{"formula": "Na₃Sm₃HfS₈", "sg": "R3̄m", "xc": "r²SCAN", "shortest Hf–S bond length [Å]": 2.58, "shortest Sm–S bond length [Å]": 2.78, "shortest Na–S bond length [Å]": 2.91}
{"formula": "Y₄CuO₇", "sg": "C2/m", "xc": "r2SCAN+U", "shortest Cu–O bond length [Å]": 1.92, "shortest Y–O bond length [Å]": 2.18}
{"formula": "Cs6Au5H", "sg": "C2/m", "xc": "r²SCAN", "shortest Cs–H bond length [Å]": 3.37, "shortest Cs–Au bond length [Å]": 3.57}
{"formula": "Zr₂TaZn₆", "sg": "P6/mmm", "xc": "r²SCAN", "shortest Zn–Zn distance [Å]": 2.43, "shortest Ta–Zn bond length [Å]": 2.88, "shortest Zr–Zn bond length [Å]": 2.92}
{"formula": "Ba₃GeO", "sg": "Imma", "xc": "r2SCAN+rVV10", "shortest Ba–O bond length [Å]": 2.70, "shortest Ba–Ge bond length [Å]": 3.26}
{"formula": "Fe₂Ni₅Rh₅", "sg": "C2/m", "xc": "r²SCAN", "shortest Fe–Rh bond length [Å]": 2.54, "shortest Fe–Ni bond length [Å]": 2.55, "shortest Ni–Ni distance [Å]": 2.56, "shortest Rh–Rh distance [Å]": 2.58}
{"formula": "C14H8Br2O2", "sg": "P21212", "xc": "r2SCAN+rVV10", "shortest C–H bond length [Å]": 1.08, "shortest C–O bond length [Å]": 1.22, "shortest C–C distance [Å]": 1.38, "shortest C–Br bond length [Å]": 1.90}
{"formula": "ScMo₂Fe₉", "sg": "R3̄m", "xc": "r²SCAN", "shortest Fe–Fe distance [Å]": 2.38, "shortest Mo–Fe bond length [Å]": 2.74, "shortest Sc–Fe bond length [Å]": 2.79}
{"formula": "platinum", "sg": "I4/mmm", "xc": "r²SCAN", "shortest Pt–Pt distance [Å]": 2.62}
{"formula": "Pd2AuAl", "sg": "P4/mmm", "xc": "r²SCAN", "shortest Pd–Al bond length [Å]": 2.57, "shortest Pd–Au bond length [Å]": 2.88}
{"formula": "C₁₄H₁₆AuS₆", "sg": "P1̄", "xc": "r2SCAN+rVV10", "shortest C–H bond length [Å]": 1.09, "shortest C–C distance [Å]": 1.37, "shortest C–S bond length [Å]": 1.72, "shortest Au–S bond length [Å]": 2.32}
{"formula": "AmGeF₇", "sg": "P2₁", "xc": "r²SCAN", "shortest Ge–F bond length [Å]": 1.79, "shortest Am–F bond length [Å]": 2.26}